Computed values

Crystal	Symmetry	Method	Remark	Result	lab value
Mg8Pd2Ag	C2/m	r²SCAN	-	shear modulus 24.9 GPa; Young's modulus 65.5 GPa; Poisson ratio 0.31; density 4.13 g/cm³; hydrostatic bulk modulus 57.8 GPa; universal anisotropy index 3.7	-
Ni₂BaGe	R-3m, rhombohedral	r²SCAN	-	colour CIELAB (L*) 74; colour CIELAB (a*) 1; colour CIELAB (b*) 2; colour CIELAB (C*) 3	-
Cu₄RuSc	F-43m, cubic	r²SCAN	-	wavelength (dip in reflectance) 420 nm; reflectance (dip in reflectance) 56 %	-
C₆H₇NO₆S₂	P-1, triclinic	r2SCAN+rVV10	-	electron density of states mass 4.9 m_e; effective density of conduction states at 300 K 2.7e+20 per cm³; distance to the next conduction band 0.11 eV; hole mass 16 m_e; hole density of states mass 15 m_e; effective density of valence states at 300 K 1.5e+21 per cm³	-
Al₃MnHf₂	R-3m, rhombohedral	r²SCAN	-	states at Fermi level with spin-orbit coupling 0.67 per eV per atom; cohesive energy with spin-orbit coupling 4.82 eV/atom	-
Y2SnBi	Cmcm	r2SCAN+rVV10	-	absorption of a small sphere in water (400 to 700 nm) 12 μm²/μm³; absorption of a small sphere in water (700 to 1350 nm) 5.7 μm²/μm³	-
Er5Pt2Bi	I4/mcm	r²SCAN	-	elastic constant (C11) 97.8 GPa; elastic constant (C12) 57.7 GPa; elastic constant (C13) 64.1 GPa; elastic constant (C33) 78.5 GPa; elastic constant (C44) 41.2 GPa; elastic constant (C66) 29.8 GPa	-
Au₂CoF₈	C2/m, monoclinic	r2SCAN+U+rVV10	-	net magnetic moment 0.35 μB/atom	-
MnTi₂B₂	P4/mbm, tetragonal	r²SCAN	-	unscreened plasma energy of free electrons 3.33 eV; least unscreened plasma energy over polarisations 2.54 eV; lowest plasmon 12.40 eV; sunlight absorbed by an opaque piece 45 %; daylight through a 10 nm film 15 %; width of hyperbolic range 0.00 eV	-
GeSe₂	Fdd2, orthorhombic	r2SCAN+rVV10 shifted to the HSE06 gap	-	refractive index at 589 nm (along a) 2.81; refractive index at 589 nm (along b) 2.77; refractive index at 589 nm (along c) 2.69	GeSe2 (phase not stated): refractive index = 3.32 (at 589 nm, greatest principal value), refractive index = 2.83 (at 589 nm, middle principal value)
Mg4GaAl	Amm2	r²SCAN	-	mean Bader basin volume (Mg) 9.3 Å³; mean Bader basin volume (Ga) 39.6 Å³; mean Bader basin volume (Al) 42.4 Å³	-
BiCu₃Pd₄	P4/mmm, tetragonal	r²SCAN	metallic, and in good metals electrons carry most of the heat	bulk over shear modulus 3.59; longitudinal sound speed 4.23 km/s; transverse sound speed 1.91 km/s; mean sound speed 2.15 km/s; Debye temperature 260 K; minimum lattice thermal conductivity 0.74 W/(m K)	-